Within one-shot HSE06 on r2SCAN+rVV10 orbitals and geometries, a free-standing (110) film of 4 cation layers cut from rutile (P42/mnm) TiO2 (2×1 cell, with 2 × (O replaced by 2 F) on each face per 38 Å² cell) (remark: this method missed its lab check; the k-mesh can miss a band edge) is found to have a bulk-referenced ionization potential (average of the two surfaces) of 9.51 eV.
conversion of the ring substituent C(CH$_2$)(CH$_3$) to C(CH)(CH$_3$) in adsorbed cyclo[C(C(CH$_2$)(CH$_3$))CHCHC(CH$_3$)CHCH], with release of H* onto Ru(10-11) was studied in rev-vdW-DF2 (remark: not checked against measurements), where its reaction energy for separately adsorbed reactants and products equals -0.21 eV.
Within r2SCAN, a-InGaZnO$_4$ + 1 H2O (incorporated molecularly or as 2 OH) (at a site beside a void where it rests at charge 0 as two hydroxyls, with O bonded to Zn at 2.03 Å, Zn at 2.20 Å, In at 2.29 Å, and O bonded to In at 2.18 Å, In at 2.19 Å) (remark: a learned potential made the glass; not checked against measurements, and a related check on crystals missed; one site in one model) is found to have an energy difference ΔE (two hydroxyls minus intact molecule) of -0.40 eV.
The initial uptake of bis(ethylcyclopentadienyl)ruthenium after the inhibitor 3-hexyne (100 Pa; a full layer wherever it stays) on clean Ru(0001) vs. amorphous HfO$_2$ with 6.7 OH/nm² (p$_{precursor}$ = 10 Pa) was studied in transition-state theory on optB88-vdW//r2SCAN+rVV10 (no better than guessing on published processes) (remark: r2SCAN+rVV10 missed its lab check on sticking probabilities; first steps on ideal surfaces, not a film's selectivity; one patch of a glass that a learned potential made; this approach missed its lab check on selectivity; uptake on Ru(0001) is rough), where its log10 of the relative uptake rate on Ru(0001) versus HfO$_2$ at 350 °C equals -3.9.